DFT results

Q: What does r²SCAN+rVV10 give for SrZn₂As₂(0001) on top of BiF₃(100)?
A: The work of separation is 0.73 J/m², the shortest distance across is 2.04 Å and the interface dipole is -0.31 eV.

Task: estimate the r2SCAN result for NbSi3 on amorphous ZrO2 (remark: a learned potential made the glass; this method failed a lab check: effective work function on HfO₂).
Answer: effective work function 3.904 eV